Calculated properties

| Formula | Space group | System | Theory | Remark | Work function φ [eV] |
|---|---|---|---|---|---|
| trigonal PtCoGe | P3m1 | (11-20)-oriented surface, 6.1 Å slab | HSE12s | doubtful | 4.79 |
| Pd2AgCu3 | - | (101) film, about 8 Å thick ({310} on the underlying cubic axes), with Li for the outermost Cu | HSE06 | - | 3.57 |
| tetragonal Hf2CoN2 | I4/mmm | (001)-oriented surface, 11.6 Å slab | HSE06 | doubtful: the cells may be in different spin or electronic states, so their differences needn't come from the stated change | 2.51 |
| orthorhombic LaY3In2 | Pmc21 | (110)-oriented surface, 9.3 Å slab | PBEsol | - | 3.52 |